crystal, space group, system, functional, remark, result
Ag3Au3In(11-20) slab, "P63/m, hexagonal", -, r2SCAN, -, surface formation energy 0.86 J/m²
Fe7Co2, P-3m1, -, rev-vdW-DF2, -, largest site-resolved magnetic moment 2.62 μ_B; magnetisation μ0M 2.40 T; abs((N_↑ − N_↓)/(N_↑ + N_↓)) at EF 2 %; energy change from FM to the most stable non-FM ordering 86 meV per magnetic atom
chalcopyrite BeSnAs2, I-42d, -, r²SCAN+rVV10, -, theoretical minimum direct band gap 1.15 eV
Na2Te2O7, "Imma, orthorhombic", -, r²SCAN+rVV10, -, density 5.06 g/cm^3; energy above the convex hull of competing phases -52 meV/atom; cohesion energy 3.91 eV per atom
Pd13Zn3, "I4/mmm, tetragonal", -, r2SCAN, -, mean atomic volume 14.6 A^3/atom
MgAu2Ga(11-22) slab, "P63/mmc, hexagonal", -, r2SCAN, -, surface formation energy 1.03 J/m²
LaRu2B2, "Fddd, orthorhombic", -, r2SCAN, -, formation energy -0.60 eV per atom
SnAsTe3, "R3m, rhombohedral", -, r2SCAN, -, density 6.18 g/cm^3; energy above the convex hull of competing phases 34 meV/atom; cohesion energy 2.66 eV per atom; density of states at the Fermi level 0.48 per eV per atom
B2 TiCo(110) slab, -, -, RPBE, "on (110), O next to Ti, H to Co and Ti", dissociation barrier of adsorbed H2O (RPBE) 0.29 eV; RPBE energy of the H2O dissociation transition state relative to the gas-phase molecule and clean surface -0.307 eV
Fe3InSn2, P6/mmm, (0001) surface, RPBE, -, O adsorption energy (RPBE) -0.42 eV; energy of adsorption of CO (GGA-RPBE) -1.73 eV; RPBE adsorption energy of O relative to that of CO 1.32 eV
Ag2MgGeO4, "Pc, monoclinic", neutral oxygen vacancy, r2SCAN, -, change in net spin moment caused by a single vacancy 0.00 μ_B
europium oxybromide, "P4/nmm, tetragonal", -, r²SCAN+rVV10, -, energy of exfoliation 19.4 meV/Å²; exfoliation energy per unit area without the van der Waals term 4 meV/Å²
Ba2Bi2O5, "P21/m, monoclinic", -, HSE06, -, formation energy -1.93 eV per atom
Ba3SrTi4O12, I4mm, K on Ba's site, "the study of a defect (r²SCAN, against HSE06's band edges)", -, defect formation enthalpy at mid-gap EF under the growth conditions most favourable to the defect 0.04 eV
CaNi2SiP, P4/nmm, "(103) surface, no spin", r2SCAN, -, E_vac − EF 3.85 eV
BaHfSi3O9, P-6c2, -, r²SCAN0, -, theoretical minimum direct band gap 7.74 eV; density 4.59 g/cm^3; energy above the convex hull of competing phases -21 meV/atom
Y3FeGe3, C2/m, (20-1) surface, r2SCAN, -, NH3 adsorption energy ΔE_ads in the molecular state from r2SCAN -0.99 eV
Ta44VB90, "C2/m, monoclinic", -, r2SCAN, -, density 12.15 g/cm^3; energy above the convex hull of competing phases 63 meV/atom; cohesion energy 7.44 eV per atom; density of states at the Fermi level 0.30 per eV per atom
Ba2MnTe3(101) slab, "Pnma, orthorhombic", -, r2SCAN, -, ionization potential (IP) 3.50 eV
KAsSe2, "Cc, monoclinic", -, r2SCAN, -, modulus of elasticity in shear 8 GPa; Young modulus 19 GPa
Hf4Pd18Hg2C, "I4mm, tetragonal", spin polarisation off, r2SCAN, -, density 12.94 g/cm^3; cohesion energy 4.90 eV per atom; density of states at the Fermi level 0.153 per eV per atom
Ho5Sb3, P63/mcm, -, r2SCAN, -, formation energy -1.07 eV per atom
chalcopyrite BeSiAs2, I-42d, (110) surface, r²SCAN+rVV10, -, ionization potential (IP) 5.45 eV
Ag3AuGa, "Pnma, orthorhombic", compare: mixture, PBEsol against the same mixture relaxed again, -, PBEsol energy relative to the mixture of competing phases 24 meV/atom
Pt2Mo-type MoNi2(110) slab, "Immm, orthorhombic", -, RPBE, -, H adsorption energy (RPBE) -0.56 eV; S adsorption energy (RPBE) -2.124 eV; RPBE adsorption energy difference E_ads(H) − E_ads(S) 1.57 eV
NaPt4Si4(310) slab, "I422, tetragonal", -, r2SCAN, -, E_vac − EF 4.20 eV
β′-molybdenum(VI) oxide, -, -, r2SCAN, -, B0 34 GPa
BiTeSe3, "P1, triclinic", -, HSE06, -, theoretical band-gap energy 0.63 eV
Fe2Co3Si, "Cmmm, orthorhombic", -, r2SCAN, -, net magnetic moment μ 1.79 μB per atom
Sr5Cd3(001) slab, "I4/mcm, tetragonal", -, r2SCAN, "on the Sr side of (001), next to Sr, at a higher saddle than the lowest, with the bond at 0.98 Å", TS energy for H2 bond scission calculated with the r2SCAN meta-GGA 0.13 eV
iridium triarsenide(100) slab, "Im-3, cubic", -, r2SCAN, -, surface formation energy 1.38 J/m²
NaInTe2, "Ibam, orthorhombic", -, HSE06, -, theoretical minimum direct band gap 1.71 eV; density 5.08 g/cm^3